DFT results

r²SCAN predicts that a Zn atom (bonded to 5 O at 1.94 to 2.33 Å) in am-InGaZnO4 (melt-quench model no. 5, without defects) (remark: such values missed their lab check; a learned potential made the glass) has a quadrupole coupling C_Q of ⁶⁷Zn of -31.5 MHz and a field-gradient asymmetry η of 0.24.